First-principles data

| crystal | system | method | remark | Et − Ev (+1/0), Si [eV] | trap level depth Ec − Et for the +1/0 transition, relative to Ec of silicon [eV] | thermodynamic transition level ε(+1/0) relative to the valence band maximum of amorphous SiO2 [eV] | CTL (+1/0) depth below the a-SiO2 CBM [eV] |
|---|---|---|---|---|---|---|---|
| interstitial hydrogen near the SiO2/Si(111) heterointerface | depth of 2.0 Å in amorphous SiO2 from interface 1, 1 O neighbor(s) in charge state +1, 1 Si neighbor(s) in charge state -1 | HSE06 hybrid DFT | one site in one model; its rebonding leaves an atom further out short of a bond; the defect moves or rebonds away from this site; this method missed its lab check | 0.58 | 0.55 | 4.10 | 3.37 |